3C-SiC, Ta dopant on a Si site (Ta_Si), charge state +1
functional: r²SCAN + T-matrix
remark: not checked against measurements; the defect's scattering is probably a little low; a charged defect's resonance can depend on the cell's size
lowest resonant phonon-scattering frequency (sharp or broad, from the scattering phase shifts): 4.0 THz